First-principles data

bare rutile TiO2(110), ordered monolayer of the carboxylic acid C7HF5O2 (R-COOH → RCOO* + H*, R = pentafluorophenyl, H* on a surface anion), 2.09 × 10¹⁴ molecules/cm², 2 per cell by optB88-vdW on rev-vdW-DF2 geometries (remark: not checked against measurements; sensitive to the slab's thickness) => reaction energy per molecule (from the uncoated surface and the gas, negative if favourable) -2.36 eV
bare rutile GeO2(110), ordered monolayer of the alcohol C4H10O (R-OH → RO* + H*, R = butyl, H* on a surface anion), 2.8 × 10¹⁴ molecules/cm², 1 per cell by BEEF-vdW on rev-vdW-DF2 geometries (remark: not checked against measurements; sensitive to the slab's thickness) => reaction energy per molecule (from the uncoated surface and the gas, negative if favourable) -1.32 eV